formula	space group	theory	bulk modulus [GPa]
Al2AsPSe8	C2	SevenNet-0+D3(BJ) (machine-learned potential)	27
Cd5S2Te3	R3m	PET-OMat-S (machine-learned potential)	39
Li5PS	P4/mmm	PET-OMat-S (machine-learned potential)	40
KSbS<sub>2</sub>	P-3m1	LDA	47
La<sub>3</sub>YAs<sub>4</sub>	Cmmm	MACE-MPA-0 (machine-learned potential)	64
Hf<sub>5</sub>Pd	P4/mmm	PBEsol	123
Fr3CsCuBr3	Amm2	PBEsol	11
V<sub>3</sub>P	Pm-3n	PBEsol	231
ZrAlC<sub>2</sub>	P4/mmm	PBEsol	199
MgGeP2O8	C2/m	PBEsol	94
Mg<sub>2</sub>Sc<sub>2</sub>Cu<sub>3</sub>Zn	P-4m2	PBEsol	85
Hf<sub>2</sub>NbMo<sub>3</sub>	R-3m	PBEsol	196